Relaxed structures from a DFT study of the reaction H2* + Br* → HBr* + H* on Mo(321) precovered with 7.2 Br per nm²

They can include metastable forms and reference structures, such as a clean host or a free molecule. Learned potentials proposed many of the starting structures, and made any amorphous part.

A slab (Br8Mo66), relaxed in rev-vdW-DF2 with the first 30 atoms held:
74
Lattice="9.9571 0 0 -1.9914 11.1768 0 0 0 25" pbc="T T F"
Mo 0 0 6
Mo 7.966 1.863 6
Mo 5.974 3.726 6
Mo 3.983 5.588 6
Mo 1.991 7.451 6
Mo 0 9.314 6
Mo 2.987 0.532 6.841
Mo 0.996 2.395 6.841
Mo 8.961 4.258 6.841
Mo 6.97 6.121 6.841
Mo 4.978 7.983 6.841
Mo 2.987 9.846 6.841
Mo 5.974 1.065 7.683
Mo 3.983 2.927 7.683
Mo 1.991 4.79 7.683
Mo 0 6.653 7.683
Mo 7.966 8.516 7.683
Mo 5.974 10.379 7.683
Mo 8.961 1.597 8.525
Mo 6.97 3.46 8.525
Mo 4.978 5.322 8.525
Mo 2.987 7.185 8.525
Mo 0.996 9.048 8.525
Mo -0.996 10.911 8.525
Mo 3.983 0.266 9.366
Mo 1.991 2.129 9.366
Mo 0 3.992 9.366
Mo 7.966 5.854 9.366
Mo 5.974 7.717 9.366
Mo 3.983 9.58 9.366
Mo 6.993 0.794 10.21
Mo 4.993 2.661 10.226
Mo 3.011 4.524 10.201
Mo 1.019 6.383 10.21
Mo -0.981 8.25 10.226
Mo 6.994 10.113 10.201
Mo 0.034 1.297 11.055
Mo 8.007 3.18 11.051
Mo 6.007 5.056 11.072
Mo 4.017 6.886 11.055
Mo 2.032 8.768 11.05
Mo 0.033 10.644 11.072
Mo 2.981 1.869 11.896
Mo 1.017 3.704 11.876
Mo -0.982 5.58 11.91
Mo 6.964 7.457 11.897
Mo 4.999 9.293 11.876
Mo 3.001 11.168 11.91
Mo 7.968 0.519 12.71
Mo 5.993 2.35 12.716
Mo 1.993 6.107 12.709
Mo 0.019 7.939 12.716
Mo 4.03 4.221 12.759
Mo 8.014 9.809 12.759
Mo 8.99 2.869 13.462
Mo 7.05 4.843 13.49
Mo 3.016 8.457 13.462
Mo 1.076 10.432 13.49
Mo 0.975 1.083 13.606
Mo 4.957 6.672 13.606
Mo 3.96 1.587 14.314
Mo 1.934 3.573 14.275
Mo 0.024 5.268 14.297
Mo 7.944 7.175 14.314
Mo 5.914 9.163 14.275
Mo 4.006 10.856 14.298
Br 3.983 4.789 15.434
Br 7.967 10.376 15.432
Br 8.088 3.727 15.752
Br 2.115 9.316 15.752
Br 2.009 1.839 16.221
Br 5.993 7.43 16.221
Br 5.672 1.283 16.311
Br -0.302 6.871 16.311
